Computed values

When Zn substituting for Si (6-fold site) in Zr2Ni12Si7 (P-3) (1 in 14) is calculated with HSE, the ΔE_sub is 0.69 eV.
When germanium-site cobalt (CoGe) in tetragonal GeO2 (1 of 8 replaced) is calculated with HSE (remark: doubtful: it includes the strain energy of another functional's geometry), the ΔE_sub is 2.78 eV.
When Hf substituting for Sr in Sr2Cu4GeAs3 (C222) (1 in 6) is calculated with r²SCAN+SOC (remark: doubtful: it includes the strain energy of another functional's geometry), the ΔE_sub is 2.19 eV.
We ran r²SCAN+D3(BJ)-ATM+SOC on indium-site thallium (TlIn) (site 1 of 2) in Cu2ZnIn2S5 (P1, no. 1) (1 of 8 replaced) and found that its ΔE_sub is 1.36 eV.
When titanium-site phosphorus (PTi) in n = 2 Ruddlesden–Popper Sr3Ti2O7 (1 of 8 replaced) is calculated with MACE-MPA-0 (machine-learned potential), the ΔE_sub is 3.68 eV.
We ran GGA-PBEsol on germanium-site gallium (GaGe) (4-fold site) in MnCo4Ge6 (I-42m, no. 121) (1 of 18 replaced) and found that its ΔE_sub is -0.14 eV.
When Pb substituting for Al in AlVO4 (F-43m) (1 in 8) is calculated with r²SCAN+rVV10 (remark: doubtful: it includes the strain energy of another functional's geometry), the ΔE_sub is 6.22 eV.
When selenium-site chlorine (ClSe) (site 3 of 3) in In6GaTe4Se3 (Cm, no. 8) (1 of 9 replaced) is calculated with r²SCAN (remark: doubtful: it includes the strain energy of another functional's geometry), the ΔE_sub is -0.34 eV.
When selenium-site sulfur (SSe) (site 1 of 2) in Pd3Se4 (R-3m, no. 166) (1 of 16 replaced) is calculated with HSE06+D3(BJ), the ΔE_sub is 0.12 eV.
When Sn substituting for As (next to 4 Ga) in InGaAsSb (P-4m2) (1 in 8) is calculated with LDA (remark: doubtful: it includes the strain energy of another functional's geometry), the ΔE_sub is 0.71 eV.
We ran r²SCAN+D3(BJ) on polonium-site tellurium (TePo) in Cs2PoAt6 (Fm-3m, no. 225) (1 of 4 replaced) (remark: doubtful: it includes the strain energy of another functional's geometry) and found that its ΔE_sub is 0.45 eV.
When aluminum-site zinc (ZnAl) in AgAl (Fd-3m, no. 227) (1 of 16 replaced) is calculated with r²SCAN, the ΔE_sub is 0.09 eV.